DFT results

formula & space group & theory & result \\
\hline
ordered BiBr0.5Cl2.5 & C2/m & r2SCAN+D4 & net spin moment 0.00 μB/atom \\
SnInCaH & P3m1 & r2SCAN+rVV10 & density 5.04 g/cm³; energy above the convex hull of competing phases 107 meV per atom; cohesive energy (E_coh) 3.04 eV per atom \\
AcSbO & P4/nmm & r2SCAN+rVV10 & mean atomic volume 26.0 Å³ per atom \\
InYb2Ge2 & P4/mbm & PBEsol, Reuss's bound at 300 K & BR (300 K, PBEsol) 58.3 GPa \\
LiNi2Sn2 & P-6m2 & PBEsol & ΔHf -0.21 eV per atom \\
Cs2NaPbBr2Cl4 & I4/mmm & r2SCAN & theoretical band gap 0.00 eV \\
lanthanum nickel carbide & Cc & PBEsol & ρ(300 K) 102.2 uOhm cm \\
Cu2KCsO2 & Amm2 & r2SCAN+rVV10 & net spin moment 0.00 μB/atom \\